## stannite Cu2HgGeS4, point defect Re_Cu, 1 in every 8 substituted
HSE06 results
remark: doubtful: the moment doesn't fit the electron count, so bands are partly filled on this k-mesh
computed max. energy gap near EF: 0.413 eV
computed energy gap between occupied and unoccupied states: 0.000 eV
total spin magnetic moment of the cell: 1 Bohr magnetons
largest single-site spin moment (m_max): 0.489 Bohr magnetons
measured: undoped Cu2HgGeS4 (high-temperature orthorhombic, Pmn21): band gap = 1.6 eV

## LaPtAs (space group I4_1md)
PET-OMat-S (machine-learned potential) results
remark: without LO-TO splitting
top zone-centre optical mode: 214 1/cm

## GeTiTe3, point defect I_Te in a sheet, 1 in every 24 substituted
optB86b-vdW results
work function Φ: 4.61 eV

## SrMg2Pd (space group Cmcm), neutral H interstitial, 32-atom cell
BEEF-vdW results
electronic density of states near the Fermi level (within about 0.4 eV): 0.528 states/eV per atom

## MgCoZn11 (space group P-1), neutral Zn vacancy (next to 2 Co and 8 Zn), 26-atom cell
r2SCAN results
electronic density of states near the Fermi level (within about 0.4 eV): 0.329 states/eV per atom

## BaMnIrAs2 (space group I-4m2), (100) slab, t_film = 5.9 Å
HSE06 results
remark: not the ground state
net spin moment: 0.81 Bohr magnetons per atom

## Hg4SSe3 (space group Pmm2), point defect As_Se (site 1 of 2), 1 in every 12 substituted
WC results
remark: doubtful: it includes the strain energy of another functional's geometry
ΔE_sub: 1.05 eV

## Cu2GeTe3 (space group Cm)
optB88-vdW results
electronic density of states near the Fermi level (within about 0.4 eV): 0.243 states/eV per atom

## n = 2 Ruddlesden–Popper Sr3Ti2O7, point defect Se_O (site 1 of 3), 1 in every 28 substituted
HSE06 results
ΔE_sub: 5.35 eV

## AlB2-type TiB2 (space group P6/mmm), Sn substituting for Ti, 1 in 8
r2SCAN-L results
electronic density of states near the Fermi level (within about 0.4 eV): 0.189 states/eV per atom

## MgSc3Ru2 (space group P4/mmm), (110) surface, 6.8 Å film
HSE06 results
electronic density of states near the Fermi level (within about 0.2 eV): 0.611 states/eV per atom

## CsCeCuS3 (space group Cmcm), point defect Pr_Ce, 1 in every 6 substituted
PBEsol results
cell length a: 3.997 Å
b-axis length: 15.06 Å
lattice parameter c: 10.31 Å
average nearest-neighbor distance at the 6-coordinate dopant site: 2.701 Å
relative change in volume per atom: -0.085 %

## BeO (space group P6_3/m), (0001) slab, t_film = 4.1 Å
HSE06 results
ionization potential: 8.31 eV

## ScInN2 (space group P3m1), Ca substituting for Sc (site 2 of 2), 1 in 8
HSE06 results
computed max. energy gap near EF: 1.718 eV
computed energy gap between occupied and unoccupied states: 0.000 eV
total spin magnetic moment of the cell: 1 Bohr magnetons
largest single-site spin moment (m_max): 0.213 Bohr magnetons

## Mg2Pt5Sb (space group Pbam), point defect V_Mg^0, simulation box of 32 atoms
r2SCAN results
mean outward displacement of first-shell atoms from the defect site: -0.041 Å
maximum displacement of a host atom from its unrelaxed position: 0.124 Å

## BaSrAu4 (space group P6/mmm)
PET-OMat-S (machine-learned potential) results
GH: 13.88 GPa
VRH-averaged elastic modulus E: 37.80 GPa
elastic constant C11: 83.74 GPa
elastic constant C12: 64.45 GPa
elastic constant C13: 28.96 GPa
elastic constant C33: 44.21 GPa

## CdGaAsS (space group R3m), (11-20) slab, t_film = 8.1 Å
PET-MAD-S 1.6 (machine-learned potential) results
E_surf: 0.53 J/m^2

## GaAl2PSb2 (space group Imm2), (100) surface, 4.2 Å film
vdW-DF2 results
EA: 3.54 eV

## Ti3Ir2NiInAl2 (space group Amm2), point defect V_Al^0, simulation box of 27 atoms
r2SCAN+rVV10 results
electronic density of states near the Fermi level (within about 0.4 eV): 0.488 states/eV per atom

## FeRh5Ga4 (space group P4/mmm)
r2SCAN results
formation enthalpy: -0.64 eV atom⁻¹

## Pt2CoPdNi4Si4 (space group I4mm)
r2SCAN results
volumetric mass density: 10.22 g/cm³
average nearest-neighbor distance: 2.296 Å
cell length a: 4.944 Å
lattice parameter c: 12.00 Å
average distance from Pd to its 13 nearest neighbors: 2.743 Å
average distance from Co to its 13 nearest neighbors: 2.732 Å

## RbK3Na2Bi2 (space group P3m1), point defect V_K^0 (next to 4 Bi, 3 K, 3 Na and 1 Rb), simulation box of 32 atoms
r2SCAN results
computed max. energy gap near EF: 0.407 eV
computed energy gap between occupied and unoccupied states: 0.000 eV

## Ru2CoNiGe4 (space group Cm)
r2SCAN results
cell length a: 11.40 Å
b-axis length: 3.740 Å
lattice parameter c: 5.405 Å
volumetric mass density: 8.976 g/cm³
average nearest-neighbor distance: 2.358 Å
∠(a, c) of the conventional cell: 101.5 degrees

## ZrMoS2Te2 (space group Cm), point defect Ta_Zr, 25% Ta doping
PBEsol+DMFT results
largest screened d-shell local moment in the paramagnetic phase: 0.294 Bohr magnetons
largest instantaneous d-shell moment m_inst: 1.807 Bohr magnetons

## Hg2SeS (space group P21/m)
r2SCAN+D3(BJ) results
remark: doubtful: the cell and its end members may not have kept one structure
mixing energy relative to HgS and HgSe in the Pnma structure: 3.662 meV/atom

## Li2Cu2TiS4 (space group I-42m), (001) slab, t_film = 22.5 Å
r2SCAN+rVV10 results
computed Eg: 1.85 eV

## Mn2Ga3 (space group P4/m), (100) slab, t_film = 9.0 Å
PBEsol results
net spin moment: 1.04 Bohr magnetons per atom

## Sr2FeNbO6 (space group P2_1/c), (010) slab, t_film = 11.1 Å
GAM results
remark: not the ground state; doubtful: it includes the strain energy of another functional's geometry
E_surf: 0.72 J/m^2

## Hf3ZrNi6 (space group Cm)
PET-OMat-S (machine-learned potential) results
formation enthalpy: -0.43 eV atom⁻¹

## La2GeMoO8 (space group I-4), point defect V_Ge^0, 48-atom host supercell, chemical potentials taken from the elemental phases
LDA results
remark: doubtful: it includes the strain energy of another functional's geometry
defect formation energy: 12.00 eV

## Co5Sn7 (space group I4mm), point defect Ru_Co (9-fold site), 1 in every 15 substituted
PBEsol results
electronic density of states near the Fermi level (within about 0.4 eV): 0.645 states/eV per atom

## Y5CuTe4 (space group I4/m), point defect Au_Cu, 1 in every 4 substituted
PBEsol results
electronic density of states near the Fermi level (within about 0.4 eV): 0.553 states/eV per atom